First-principles data

HSE06 predicts that a •Si≡O_3 centre near the polar-face 4H-SiC/SiO2 interface (4.6 Å into the amorphous SiO2 from interface 1, the Si face, (0001), of 4H-SiC against SiO2, total charge 0, reaction: Si-H + H2S → Si-SH + H2) (remark: one path at one site in one model; an end point may not be fully relaxed; not checked against measurements) has an energy of the initial state with respect to a lone neutral passivated site and a free H2S molecule of 0.53 eV and a ΔE_TS relative to a lone neutral passivated DB and H2S gas of 2.53 eV.